{"formula": "Tb2B2C3", "sg": "Cmmm, No. 65", "xc": "DFT-r2SCAN", "average Bader volume per Tb atom [Å3]": 15.9, "average Bader volume per B atom [Å3]": 8.2, "average Bader volume per C atom [Å3]": 11.5}
{"formula": "SnAgSc", "sg": "P6_3mc, No. 186", "xc": "DFT-r2SCAN", "average Bader volume per Sc atom [Å3]": 12.8, "average Bader volume per Ag atom [Å3]": 23.4, "average Bader volume per Sn atom [Å3]": 28.3}
{"formula": "Fe3Zr2Si4", "sg": "Cmce, No. 64", "xc": "DFT-r2SCAN", "average Bader volume per Zr atom [Å3]": 13.3, "average Bader volume per Fe atom [Å3]": 12.7, "average Bader volume per Si atom [Å3]": 15.0}
{"formula": "PrH2I", "sg": "R-3m", "xc": "r²SCAN+rVV10", "average Bader volume per Pr atom [Å3]": 19.2, "average Bader volume per H atom [Å3]": 9.1, "average Bader volume per I atom [Å3]": 42.3}
{"formula": "Sc4MgCu", "sg": "P4/mmm", "xc": "DFT-r2SCAN", "average Bader volume per Sc atom [Å3]": 18.0, "average Bader volume per Mg atom [Å3]": 27.9, "average Bader volume per Cu atom [Å3]": 25.5}
{"formula": "Fe3K4F12", "sg": "C2/m, No. 12", "xc": "r²SCAN+U", "average Bader volume per K atom [Å3]": 18.0, "average Bader volume per Fe atom [Å3]": 8.0, "average Bader volume per F atom [Å3]": 14.2}
{"formula": "ScFeIr", "sg": "Imma", "xc": "DFT-r2SCAN", "average Bader volume per Sc atom [Å3]": 10.7, "average Bader volume per Fe atom [Å3]": 13.3, "average Bader volume per Ir atom [Å3]": 23.0}
{"formula": "Ni2Y5Se2", "sg": "Cmce, No. 64", "xc": "DFT-r2SCAN", "average Bader volume per Y atom [Å3]": 17.2, "average Bader volume per Ni atom [Å3]": 27.6, "average Bader volume per Se atom [Å3]": 33.0}